Computed values

HISS predicts that beta-zirconium monosilicide has a density of states within about 0.4 eV of the Fermi energy of 0.252 states/eV per atom. r²SCAN predicts that the (110) monoclinic WIr₃Co₂ surface [C2/m] (slab thickness = 7.6 Å) has a surface energy of 3.0 J m-2.